First-principles data

Task: estimate the DFT (r2SCAN) result for RaLaMgRuO6 (I-4).
Answer: electron band mass 2.50 m_0

Q: What does r²SCAN+rVV10 give for K3SeF (Pm-3m)?
A: The electron band mass is 0.32 m_0.